Zn(OH)⁺ + H + 2e⁻ channel in electron ionization of gaseous ZnH(OH) | CCSD(T)//ωB97X-D3(BJ) (remark: not checked against measurements) | thermodynamic energy threshold E$_{thr}$ at 0 K 12.09 eV
gas-phase ion-pair formation e⁻ + GeMeI → GeI⁺ + CH3⁻ + e⁻ | r²SCAN-D4//ωB97X-D3(BJ) (remark: not checked against measurements) | thermodynamic energy threshold E$_{thr}$ at 0 K 9.84 eV
dissociation of an isolated Sc(SiH$_3$)Cl$_2$ molecule into Sc(SiH$_3$)Cl and Cl⁻ upon capture of a free electron | ωB97M-V//ωB97X-D3(BJ) (remark: not checked against measurements; unsure, as CCSD(T) disagrees) | thermodynamic energy threshold E$_{thr}$ at 0 K 1.53 eV
gas-phase dissociative electron attachment e⁻ + SiMe2(SMe) → SiMe(SMe)⁻ + CH3 | B2GP-PLYP-D3(BJ)//ωB97X-D3(BJ) (remark: not checked against measurements) | thermodynamic energy threshold E$_{thr}$ at 0 K 1.70 eV